Calculated properties

Task: estimate the DFT-HSE06 result for the V(Ca) (q = 0) defect in Ca2ZnGa4Al3 [P-4m2, No. 115] (30-atom cell, from the pure elements) (remark: doubtful: it includes the strain energy of another functional's geometry).
Answer: defect formation energy 2.50 eV

Task: estimate the DFT-r2SCAN result for a (100) surface slab of SrScP (about 10 Å thick (on the ordered crystal's own axes), with Zr for the outermost Sc).
Answer: work function 3.35 eV

Task: estimate the DFT-r2SCAN result for the (10-10) surface of YZrP2 [R-3m] (5.5 Å film).
Answer: work function 3.82 eV

Q: What does DFT-PBEsol give for a (110)-oriented surface of TiV2 [I4/mmm, No. 139] (4.3 Å film)?
A: The density of states within about 0.2 eV of the Fermi level is 1.736 states/eV per atom.

Task: estimate the mTASK result for a sheet of ZnPSeS2 [C2/m] (1 layer).
Answer: computed band gap 3.40 eV

Q: What does DFT-HSE06 give for Sb substituting for W (site 1 of 2) in TaW4N5 [Cm] (1 in 12) (remark: doubtful: the cell isn't fully relaxed)?
A: The density of states within about 0.4 eV of the Fermi level is 0.151 states/eV per atom.

Task: estimate the vdW-DF-cx result for a (100)-oriented surface of BaAu2ZnIn [I-4m2, No. 119] (6.7 Å film).
Answer: work function 3.03 eV

Task: estimate the DFT-PBEsol result for a (10-11)-oriented surface of RhPt3Pd3 [R-3, No. 148] (11.4 Å film).
Answer: work function 5.43 eV

Q: What does GLLB-SC give for the (11-20) surface of CdGaAsS [R3m] (16.2 Å film)?
A: The computed smallest direct gap is 1.978 eV.

Task: estimate the DFT-r2SCAN result for the Ca(Sn) defect in LN-type zinc metastannate (1 in 8).
Answer: net spin moment of the cell 2 μB and largest spin moment on one atom 0.208 μB

Task: estimate the HISS result for a (100)-oriented surface of CoPdNi [C2/m, No. 12] (5.3 Å film).
Answer: density of states within about 0.2 eV of the Fermi level 0.223 states/eV per atom, spin polarisation near the Fermi level 7.41 % and largest spin moment on one atom 2.378 μB

Q: What does DFT-PBEsol give for InGa2Al2P5 [Cm, No. 8]?
A: The longitudinal speed of sound in a polycrystal is 6.245 km/s, the transverse speed of sound in a polycrystal is 3.519 km/s and the elastic Debye temperature is 421.1 K.